1. a-InGaZnO₄ (low density, 5.53 g/cc), In atom (bonded to 6 O at 2.07 to 2.25 Å), sample 5, generated by quenching, no defect introduced: HSE06 on r2SCAN geometries (remark: such values missed their lab check, which had only other elements; a learned potential made the glass; the sign means little, as η is near 1) quadrupole coupling C_Q of ¹¹⁵In -163 MHz